Computed values

formula & case & theory & remark & net per-cycle Rh growth at 400 °C [atoms/nm²] \\
\hline
thermal ALD of Rh on Rh(100) from [RhCl(PF3)2]2, then HCOOH & doses: 10 Pa for 2 s then 100 Pa for 10 s, with 5 s purges & a mean-field microkinetic model on r2SCAN+rVV10//rev-vdW-DF2 (worse than guessing on published processes) & this model missed its lab check; self-limited growth, with solid Rh2P favoured; not yet steady & 0.42 \\